Calculated properties

Task: estimate the r²SCAN+rVV10 result for the etch step (*Si)2SiF2 + HF(g) → (*Si)SiF3 + *SiH (HF breaking the Si-Si back bond; once the site has reacted with 1 F2) on Si(111) whose top-layer Si atoms each carry one F (1.15 nm² slab cell) (remark: this method missed its lab check on barriers; an adsorbed atom starts beneath the surface).
Answer: E(TS) − E(adsorbed state) 1.21 eV, transition-state energy vs. reactants at infinite separation 0.98 eV and overall activation barrier (maximum energy increase from any state to a subsequent one) 1.21 eV

Q: What does r²SCAN+rVV10 give for the reaction MoO2Cl2 → MoOCl2* + O* on bare NiAl(110) (0.92 nm² cell) (remark: this method missed its lab check on barriers; a structure isn't fully relaxed; other bonds change too)?
A: The surface reaction barrier starting from the adsorbed state is 0.60 eV.

Task: estimate the RPBE//r²SCAN+rVV10 result for the reaction O-H* + SiMe3(OEt) → O-SiMe2(OEt)* + CH4 (first ligand exchange) on a-SiO2 with 4.1 OH/nm² (in-plane supercell area 1.45 nm²) (remark: r2SCAN+rVV10 missed its lab check on barriers; a higher saddle may lie on the way; one patch of a glass that a learned potential made; the saddle covers only part of the step).
Answer: barrier height referenced to the adsorbed state 1.68 eV, saddle-point energy relative to the separated reactants 1.78 eV, reverse reaction barrier relative to the adsorbed product state 2.78 eV and effective energy barrier including the desorption step (largest climb from any state to any later state) 1.78 eV

Q: What does r²SCAN+rVV10 give for the reaction Cl* + H* → HCl(g) (recombinative desorption) at the two atoms of one dimer (Si-Cl and Si-H) on otherwise bare Si0.25Ge0.75(001)-2×1 surface, biaxially strained by −3.0% to match the in-plane lattice of Si (in-plane supercell area 2.36 nm²) (remark: this method missed its lab check on barriers; one random arrangement of the alloy; the saddle may be that of another motion)?
A: The activation energy barrier (E_a) is 2.52 eV, the ΔE‡_rev (referenced to an intermediate) is 1.27 eV and the effective energy barrier including the desorption step (largest climb from any state to any later state) is 2.85 eV.

Q: What does rev-vdW-DF2//r²SCAN+rVV10 give for the etch step *OH + *OH → *O + H2O(g) (H2O forming from OH and a neighbouring OH; once the site has reacted with 2 HBr) on m-HfO2(001), clean surface (1.06 nm² slab cell) (remark: not checked against measurements; the initial surface may have a lower form; the surface is metastable, as it has a lower form)?
A: The forward activation energy is 1.28 eV and the overall activation barrier including product desorption (maximum energy increase from any state to a subsequent one) is 1.66 eV.

Q: What does HSE06-D3(BJ)//r²SCAN+rVV10 give for the etch step (*Ge)2GeCl2 + HCl(g) → (*Ge)GeCl3 + *GeH (HCl breaking the Ge-Ge back bond; once the site has reacted with 1 HCl) on Ge(100)(2×1)-Cl, one Cl atop each dimer atom (1.28 nm² slab cell) (remark: r2SCAN+rVV10 missed its lab check on barriers; includes the strain of a crowded layer)?
A: The E(TS) − E(adsorbed state) is 1.65 eV, the transition-state energy vs. reactants at infinite separation is 1.45 eV, the activation barrier in the reverse direction is 1.52 eV and the overall activation barrier (maximum energy increase from any state to a subsequent one) is 1.65 eV.

Task: estimate the optB88-vdW//r²SCAN+rVV10 result for the reaction O-H* + MoOF4 → O-MoOF3* + HF on β-Si3N4(0001) with 6.0 OH and 6.0 NH per nm² (1.50 nm² cell) (remark: r2SCAN+rVV10 missed its lab check on barriers; from a constrained structure, not a true saddle; includes a surface proton's move; the slab has a lower form).
Answer: surface reaction barrier starting from the adsorbed state 1.14 eV

Task: estimate the r²SCAN+rVV10 result for the reaction PH3(g) → PH2* + H* (dissociative adsorption; PH2 goes to the Ge atom and H to the P atom) at the two atoms of one dimer (bare Ge and bare P) on clean Ge(001)-2×1 (2.56 nm² cell) (remark: this method missed its lab check on barriers; the adsorbed state is at another site).
Answer: barrier height referenced to the adsorbed state 1.02 eV

Task: estimate the rev-vdW-DF2//r²SCAN+rVV10 result for the reaction Ru(PhEt)(Et-chd·H)* + H2 → RuH(PhEt)(Et-chd·H)* + H* (with that H on an atom that held the fragment) on amorphous Al2O3 surface with OH groups at a density of 7.2 nm⁻², following the adsorption step Ru(PhEt)(Et-chd) + O-H* → O-Ru(PhEt)(Et-chd·H)* (in-plane cell area 1.11 nm²) (remark: not checked against measurements; a lower path may exist; one patch of a glass that a learned potential made; the adsorbed and transition states count from slightly different forms of the surface; the reference surface relaxed to a lower form; the slab has a lower form; the surface rearranged as it relaxed).
Answer: surface reaction barrier starting from the adsorbed state 0.88 eV

Q: What does rev-vdW-DF2//r²SCAN+rVV10 give for the reaction AsH3(g) → AsH2* + H* (dissociative adsorption; AsH2 goes to the Si atom and H to the Ge atom) at the two atoms of one dimer (bare Si and bare Ge) on clean Si(001)-2×1 (2.36 nm² cell) (remark: r2SCAN+rVV10 missed its lab check on barriers)?
A: The barrier height referenced to the adsorbed state is 0.72 eV, the saddle-point energy relative to the separated reactants is -0.19 eV and the ΔE‡_rev is 1.60 eV.

Task: estimate the r²SCAN+rVV10 result for the reaction O-H* + MoO2Cl2 → O-MoO2Cl* + HCl (first ligand exchange) on hydroxylated β-Ga2O3(010) with 5.8 terminal and 5.8 bridging OH/nm² (in-plane supercell area 1.37 nm²) (remark: this method missed its lab check on barriers; a higher saddle may lie on the way).
Answer: barrier height referenced to the adsorbed state 0.92 eV, saddle-point energy relative to the separated reactants -0.72 eV and reverse reaction barrier relative to the adsorbed product state 0.63 eV

Task: estimate the HSE06-D3(BJ)//r²SCAN+rVV10 result for the reaction O-H* + Hf(NEtMe)4 → O-Hf(NEtMe)3* + HNEtMe (first ligand exchange) on hydroxylated monoclinic ZrO2(-111), with 2.3 terminal OH, 2.3 bridging OH and 2.3 H2O per nm² (in-plane supercell area 1.33 nm²) (remark: r2SCAN+rVV10 missed its lab check on barriers; a higher saddle may lie on the way; the saddle covers only a later part of the step).
Answer: activation energy from the start of the reaction path 0.18 eV, saddle-point energy relative to the separated reactants -1.76 eV, reverse reaction barrier relative to the adsorbed product state 0.66 eV and effective energy barrier including the desorption step (largest climb from any state to any later state) 0.45 eV

Q: What does rev-vdW-DF2 on r²SCAN+rVV10 geometries give for the reaction Si-O + HF → Si-F + H-O of one molecule with one Si-O bond in amorphous silicon oxycarbide with 9% C and no H (modelled as Si42C10O64) (at the bond with the lowest transition state found) (remark: barely checked against measurements; the glass is a bond-switching model; probably about 0.2 eV too low, to judge by coupled cluster on molecules)?
A: The barrier height from the molecule's lowest-energy configuration adjacent to the bond is 0.41 eV.

Task: estimate the rev-vdW-DF2//r²SCAN+rVV10 result for the reaction MoOCl4 → MoOCl3* + Cl* (with one of the surface's O pulled off it and onto the Mo) on amorphous Ta2O5 with 4.7 OH per nm² (1.27 nm² cell) (remark: r2SCAN+rVV10 missed its lab check on barriers; a lower path may exist; includes a surface proton's move; one patch of a glass that a learned potential made; the slab has a lower form).
Answer: surface reaction barrier starting from the adsorbed state 0.46 eV

Task: estimate the RPBE//r²SCAN+rVV10 result for the reaction Ga(CH3)3(g) + H* → Ga(CH3)2* + CH4(g) (exchange with a surface group; the molecule's C atom bonds to the surface group's H atom, and the rest of the molecule stays on the surface) at a surface Ga atom on GaN (0001) face covered with adsorbed hydrogen (three-quarters of the surface atoms H-terminated, A = 1.05 nm² per cell) (remark: not checked against measurements; other bonds change too).
Answer: activation energy from the start of the reaction path 2.16 eV and saddle-point energy relative to the separated reactants 1.96 eV

Q: What does RPBE//r²SCAN+rVV10 give for the etch step *TiF2 + *F → TiF3(g) (the Ti is an adatom, and takes F from the terrace) on Ti(0001) bearing 3.4 terrace F per nm² (1.19 nm² slab cell) (remark: not checked against measurements; a higher saddle may lie on the way; its electronic state is in doubt; r2SCAN+rVV10's magnetism here may be an artefact; the saddle may be that of another motion)?
A: The forward activation energy is 0.43 eV and the reverse reaction barrier with an intermediate as the initial state is 0.38 eV.

Task: estimate the r²SCAN+rVV10 result for the reaction N-H* + Ru(PhEt)(Et-chd) → N-Ru(Et-chd)(PhEt·H)* (Ru(PhEt)(Et-chd) = (1-ethyl-1,4-cyclohexadiene)(ethylbenzene)ruthenium) on AlN(0001), with NH2 on three in four of the top Al atoms and NH3 on the rest (1.00 nm² cell) (remark: this method missed its lab check on barriers; a lower path may exist; crowded by its periodic images; the polar slab has an unscreened field).
Answer: surface reaction barrier starting from the adsorbed state 3.06 eV and E_TS − E(separated reactants) 2.14 eV

Task: estimate the optB88-vdW//r²SCAN+rVV10 result for the reaction InMe3 → InMe2* + Me* (InMe3 = trimethylindium) at a full inhibitor layer of aniline (bound by aniline → C6H6N* + ½ H2; 2.6 per nm²) on bare Mo(110) (1.54 nm² cell) (remark: not checked against measurements; an unconfirmed saddle; its electronic state is in doubt).
Answer: surface reaction barrier starting from the adsorbed state 1.99 eV

Task: estimate the r²SCAN+rVV10 result for the reaction C11H19O2* + H2O → Hthd + OH* at a full inhibitor layer of 2,2,6,6-tetramethyl-3,5-heptanedione (enol) (bound by Hthd → C11H19O2* + ½ H2; 1.3 per nm²) on Cu (111), bare (in-plane cell area 1.48 nm²) (remark: this method missed its lab check on layers' densities and losses; includes a rearrangement of the surface).
Answer: surface reaction barrier starting from the adsorbed state 0.43 eV

Task: estimate the rev-vdW-DF2//r²SCAN+rVV10 result for the reaction HfCp(NMe2)3 → Hf(C5H5)(NMe2)2* + NMe2* (with further changes of bonds; HfCp(NMe2)3 = (cyclopentadienyl)tris(dimethylamido)hafnium) on Cu2O(100) with 5.6 bridging OH/nm² (model of native copper oxide) (in-plane cell area 1.43 nm²) (remark: r2SCAN+rVV10 missed its lab check on barriers; a lower path may exist).
Answer: surface reaction barrier starting from the adsorbed state 0.75 eV and E_TS − E(separated reactants) -0.21 eV

Task: estimate the rev-vdW-DF2//r²SCAN+rVV10 result for the reaction Ru(tmm)(CO)3 → Ru(CO)3* + tmm* (Ru(tmm)(CO)3 = tricarbonyl(trimethylenemethane)ruthenium) on clean (001) surface of C54-type TiSi2 (in-plane cell area 1.57 nm²) (remark: r2SCAN+rVV10 missed its lab check on barriers; from a constrained structure, not a true saddle; the slab has a lower form).
Answer: surface reaction barrier starting from the adsorbed state 0.26 eV and E_TS − E(separated reactants) -2.45 eV

Q: What does RPBE//r²SCAN+rVV10 give for the reaction HCOOH → O2CH* + H* (by O-H scission, with the H going to the surface's N) on bare TiN(100) (1.16 nm² cell) (remark: r2SCAN+rVV10 missed its lab check on barriers)?
A: The surface reaction barrier starting from the adsorbed state is 0.01 eV and the E_TS − E(separated reactants) is -0.34 eV.

Task: estimate the HSE06-D3(BJ)//r²SCAN+rVV10 result for the reaction O-H* + Ru(dmbd)(CO)3 → O-Ru(CO)3(dmbd·H)* (Ru(dmbd)(CO)3 = tricarbonyl(2,3-dimethylbutadiene)ruthenium) on a-MoO3 surface (4.1 OH nm⁻²) representing the native oxide of molybdenum (in-plane cell area 1.46 nm²) (remark: r2SCAN+rVV10 missed its lab check on barriers; a lower path may exist; a structure isn't fully relaxed; an electron probably moves on adsorption; its electronic state is in doubt; one patch of a glass that a learned potential made; the path was followed in a higher electronic state).
Answer: surface reaction barrier starting from the adsorbed state 0.58 eV